Calculated properties

Task: estimate the PBEsol with spin–orbit coupling result for HfAl4C4 (space group P-3m1, #164).
Answer: ħω_p 2.1 eV, RMS Fermi speed 0.35 ×10⁶ m/s, density of states at the Fermi level for both spins 0.15 per eV per atom, Eliashberg coupling constant λ 0.22, transport EPC parameter 0.29 and energy below which phonons contribute 50% of the transport coupling constant λtr 46 meV